Calculated properties

HSE06 on r2SCAN geometries predicts that a Zn atom (bonded to 4 O; 3.78 Å from the defect) at interstitial H (charge -1; as H on metal; nearest metals Zn at 1.7 Å, Ga at 1.8 Å, Zn at 2.7 Å, Ga at 2.9 Å and Zn at 3.0 Å) in glassy InGaZnO4 (remark: such values missed their lab check; a learned potential made the glass; usually not the lowest form at this charge) has a ⁶⁷Zn quadrupolar coupling constant C_Q of -21.0 MHz.